Computed values

SrPbHf2O6 in P4/mmm | DFT-PBEsol | calculated band gap 3.2 eV
ordered PbSi0.5Ge1.5 in P3m1 | DFT (LDA) | calculated band gap 0.0 eV